Calculated properties

amorphous SiO₂ with 4.1×10¹⁴ OH/cm², reaction O-H* + SiH3(nBu) → O-SiH2(nBu)* + H2 (SiH3(nBu) = butylsilane), 1.45 nm² cell
functional: optB88-vdW//r2SCAN+rVV10
remark: not checked against measurements; one patch of a glass that a learned potential made; the slab has a lower form
reaction energy (from the separated reactants to the adsorbed products): -1.68 eV
reaction energy (from the separated reactants to the separated products): -1.63 eV
desorption energy of the gaseous product: 0.05 eV

a-InGaZnO₄, Zn atom (with a share of the trapped electrons; neighbours O at 1.94 and 2.13 Å; H at 1.86 Å; nearest metal Ga at 2.46 Å; 1.75 Å from the defect) at an O vacancy holding one H (charge -1; as H on metal; the missing O was bonded to 1 In, 2 Ga and 1 Zn; nearest metals Zn at 1.8 Å, Ga at 2.2 Å, Ga at 2.4 Å, In at 2.5 Å and Ga at 2.9 Å)
functional: r²SCAN
remark: a learned potential made the glass; it may ionize in a larger cell; metals trap two of the electrons, and in HSE06 such forms are almost never as stable as charge +1; includes a lasting rearrangement of the glass
gain of s electrons in the atom's sphere (relative to the same atom without the defect): 0.09